Computed values

SnSi4C5 (#160); revPBE (remark: doubtful: it includes the strain energy of another functional's geometry); formation energy: 0.07 eV/atom
AuYTe2 (P3m1); PET-OMat-S (machine-learned potential) (remark: doubtful: it relaxed to a cell whose proportions differ from the given one's by over 8%); volume: 35.2 Å³/atom